First-principles data

r2SCAN+rVV10 predicts that the reaction Si-O + HF → Si-F + H-O of one molecule with one Si-O bond in amorphous silicon oxyfluoride (SiOF) whose F atomic fraction is 7% (represented by Si36F8O68) (mean from a sample of 3 typical bonds) (remark: barely checked against measurements; the glass is a bond-switching model; probably about 0.2 eV too low, to judge by coupled cluster on molecules) has a transition state energy ETS (referenced to the free gas and pristine glass) of 0.95 eV and an activation barrier ΔE‡ referenced to the molecule's most stable precursor state at the bond of 1.24 eV.